Simulation summary

Task: estimate the GGA-PBEsol result for Ta2MoCoIr2Si3 (Amm2).
Answer: volume per atom 14 Å³/atom

Q: What does HSE give for anosovite-type tantalum(V) nitride ((100) in-plane biaxial strain of +0.5%)?
A: The computed electronic band gap is 2.3 eV.

Task: estimate the HSE result for K2InYI6 (R3).
Answer: computed electronic band gap 3.5 eV

Q: What does HSE give for InMgSb (R3m) (remark: doubtful: it includes the strain energy of another functional's geometry)?
A: The E_f is -0.1 eV atom⁻¹.

Task: estimate the r²SCAN result for RbUO3Cl (P2_1/m).
Answer: low-frequency dielectric constant 10

Q: What does GGA-PBEsol give for Ni6Mn5Fe (C2/m) (remark: doubtful)?
A: The unit cell dimension a is 8.585 angstrom, the b-axis length is 4.957 angstrom, the cell length c is 7.359 angstrom, the density is 8.826 g/cc, the ⟨dNN⟩ is 2.454 angstrom and the β (conventional cell) is 124.9 degrees.

Task: estimate the TM result for Ca2PdAu3In2 (P3m1).
Answer: computed electronic band gap 0.0 eV

Task: estimate the TASK result for MgZn4S4Te (I-4m2) (on the lattice of MgCd4S4Te).
Answer: conduction-band effective mass 0.23 m_e